DFT results

## PdNi3Ge2Si2 (Pm)
MACE-MPA-0 (machine-learned potential) results
formation enthalpy: -0.41 eV per atom

## Zn5STe4 (R3m, No. 160)
PET-MAD-S 1.6 (machine-learned potential) results
remark: without LO-TO splitting
highest-frequency Γ mode without LO–TO splitting: 304 cm⁻¹

## Ru2Pt (P-3m1, No. 164)
PBEsol results
density ρ: 15.79 g cm⁻³
average distance from each atom to its closest neighbor: 2.610 angstrom
cell parameter a: 2.695 angstrom
c lattice constant: 6.642 angstrom
mean bond length between the Ru site and its 12 nearest neighbours: 2.684 angstrom

## Nb2Cu2O7 (C2, No. 5)
PBE results
density ρ: 3.462 g cm⁻³
average distance from each atom to its closest neighbor: 1.856 angstrom
cell parameter a: 9.478 angstrom
unit-cell parameter b: 8.461 angstrom
c lattice constant: 5.985 angstrom
cell angle beta (conventional cell): 121.9 degrees

## AlSc2GaB2N6 (Cm, No. 8), -2% axial strain in the [100] direction
PBE results
distance from scandium to the furthest atom in its first coordination sphere: 2.582 angstrom
mean lateral strain ε_lat: 0.513 %

## PbSiGe2 (P3m1, No. 156)
LDA results
formation enthalpy: 0.25 eV per atom

## Mo4W2NbHf (P4/mmm, No. 123)
AM05 results
remark: doubtful: it includes the strain energy of another functional's geometry
formation enthalpy: -0.08 eV per atom

## Si7Ge (P-43m, No. 215), lattice parameters set to SnSi7 values
r2SCAN results
shear modulus (VRH average): 63.47 GPa
modulus of elasticity (Hill average): 146.8 GPa
C11: 138.7 GPa
C12: 37.34 GPa
C44: 73.80 GPa